compound; symmetry; functional; gap slope with pressure [meV/GPa]; theoretical gap slope with log volume [eV]; theoretical least direct gap slope with log volume [eV]; hydrostatic bulk modulus [GPa]
2H-YCuO2; P63/mmc; DFT-r2SCAN; 2.1; -0.26; -0.15; 124
Ag2KPSeS3; Cm; DFT-r2SCAN; -44.0; 1.56; 5.42; 35.5